Simulation summary

ZnAl7 [R-3m] was studied in LDA, where its density equals 3.399 g/cm³, its mean distance to the nearest neighbour equals 2.773 Å, its lattice constant a equals 2.813 Å, its lattice constant c equals 54.36 Å and its mean distance from the Zn site to its 12 nearest neighbours equals 2.762 Å.
PbCdSeTe [Amm2, #38] was studied in PBEsol, where its density equals 7.620 g/cm³, its mean distance to the nearest neighbour equals 2.829 Å, its lattice constant a equals 5.875 Å, its lattice constant b equals 6.150 Å, its lattice constant c equals 6.348 Å and its mean distance from the Pb site to its 5 nearest neighbours equals 3.026 Å.